Computed values

DFT (PBEsol) gives CaMg$_2$Cd$_3$ (P4/mmm) a lowest q = 0 optical phonon frequency ν$_{opt}$ (minus sign if imaginary) of 65.73 cm^-1. r2SCAN meta-GGA predicts that dinickel boride (I4/mcm) (uniaxially strained by +2.4% along [001], zero transverse strain) has a lowest q = 0 optical phonon frequency ν$_{opt}$ (minus sign if imaginary) of 133.5 cm^-1. PET-MAD-S 1.6 (machine-learned potential) gives Cd$_2$GeSiP$_4$ (I$\bar{4}$) a lowest q = 0 optical phonon frequency ν$_{opt}$ (minus sign if imaginary) of 67.13 cm^-1, an average lattice thermal conductivity at room temperature of 11.21 W/(m·K), a basal-plane (⊥ c) lattice thermal conductivity at room temperature of 11.40 W/(m·K), a c-axis lattice thermal conductivity at room temperature of 10.82 W/(m·K) and an isotropic average of the lattice thermal conductivity tensor at room temperature in the absence of isotopic disorder of 11.48 W/(m·K). PET-MAD-S 1.6 (machine-learned potential) predicts that TaAg$_2$Cu$_3$ (P4mm) (at p = 16 GPa) has a lowest q = 0 optical phonon frequency ν$_{opt}$ (minus sign if imaginary) of 92.93 cm^-1. PET-MAD-S 1.6 (machine-learned potential) gives SrAg2Al2 (I4/mmm) a lowest q = 0 optical phonon frequency ν$_{opt}$ (minus sign if imaginary) of 55.64 cm^-1. rVV10 gives VHfS$_3$Se (P3m1) a lowest q = 0 optical phonon frequency ν$_{opt}$ (minus sign if imaginary) of 27.57 cm^-1. DFT (PBEsol) predicts that HfAuCu$_4$ (F$\bar{4}$3m) ((001) plane strained biaxially by -1%) has a lowest q = 0 optical phonon frequency ν$_{opt}$ (minus sign if imaginary) of 102.7 cm^-1. DFT (PBEsol) gives Sc$_2$MgZn (P4/mmm) a lowest q = 0 optical phonon frequency ν$_{opt}$ (minus sign if imaginary) of 149.6 cm^-1, a basal-plane resistivity due to electron-phonon scattering at room temperature of 58.53 μΩ·cm, a c-axis electron-phonon resistivity at room temperature of 36.76 μΩ·cm, a dimensionless electron–phonon coupling λ$_{el}$-ph of 0.300 and an electronic mean free path at room temperature of 3.844 nm.